Calculated properties

With r²SCAN+rVV10, we obtain for acetic acid adsorbed on fluorinated bixbyite In2O3(111), with 3.4 bridging F per nm² (coverage 0.56 per nm², intact) a d_min(O_ads-In_surf) of 2.20 Å, a shortest hydrogen bond (O-H···O), adsorbate H to acceptor of 1.36 Å, a largest O-H bond length change, adsorbed minus free molecule of 0.130 Å, a largest C-O bond length change, adsorbed minus free molecule of -0.070 Å and a largest change in C–C bond distance upon adsorption of -0.007 Å.